{"formula": "O vacancy near the interface of monoclinic ZrO2(001) on amorphous SiO2", "case": "3.5 Å into the amorphous SiO2 from interface 2, at a site bonded to 2 Si", "xc": "HISS", "remark": "one site in one model; shallow levels aren't counted; a nearby site is lower; a lower state of another sort isn't counted; includes a wider rearrangement of the stack", "lowest-energy charge state with the Fermi level at the valence-band maximum of monoclinic ZrO2 [e]": 2, "equilibrium charge state q for EF at the monoclinic ZrO2 CBM [e]": 0.00}